Computed values

B2GP-PLYP-D3(BJ)//ωB97X-D3(BJ) predicts that gaseous BCl2(NSi2H6) (name: dichloro(disilylamino)borane) (remark: not checked against measurements; the ion is at best metastable) has an adiabatic electron affinity of -0.04 eV and an anion vertical detachment energy of 1.73 eV. PBE0-D3(BJ)//ωB97X-D3(BJ) predicts that gaseous BCl2(NHtBu) (name: (tert-butylamino)dichloroborane) (remark: not checked against measurements; the ion is at best metastable; a dipole-bound anion wouldn't show in this basis) has an adiabatic electron affinity of -0.51 eV. r2SCAN-D4//ωB97X-D3(BJ) predicts that gaseous CHF2CF2 (name: 1,1,2,2-tetrafluoroethyl radical) (remark: this method's mean absolute error is over its lab check's limit) has an adiabatic electron affinity of 1.37 eV. PBE0-D3(BJ)//ωB97X-D3(BJ) predicts that gaseous Rh(O2CH) (name: (formato)rhodium) (remark: not checked against measurements; a ground state's spin is unsure) has an adiabatic electron affinity of 1.09 eV and an anion vertical detachment energy of 1.42 eV. PBE0-D3(BJ)//ωB97X-D3(BJ) predicts that gaseous Zn(vinyl)2 (name: divinylzinc) (remark: not checked against measurements; the ion is at best metastable) has an adiabatic electron affinity of -0.28 eV and an anion vertical detachment energy of 0.50 eV. ωB97M-V//ωB97X-D3(BJ) predicts that gaseous C2H5I (name: iodoethane) (remark: not checked against measurements) has an adiabatic electron affinity (the anion is in loosely held pieces) of 0.80 eV. PBE0-D3(BJ)//ωB97X-D3(BJ) predicts that gaseous AlH2Me (name: dihydrido(methyl)aluminium) (remark: not checked against measurements) has an adiabatic electron affinity of 0.27 eV and an anion vertical detachment energy of 0.89 eV. ωB97M-V//ωB97X-D3(BJ) gives gaseous ClO3 (name: chlorine trioxide) an adiabatic electron affinity of 4.12 eV.